Simulation summary

Task: estimate the r2SCAN+D3(BJ) result for Mg2Al2S3Te2 (P-3m1).
Answer: cell volume per atom 23.8 Å³/atom

Task: estimate the DFT (PBEsol) result for orthorhombic Ti₄C₃Si (Pmm2, No. 25).
Answer: cell volume per atom 12.1 Å³/atom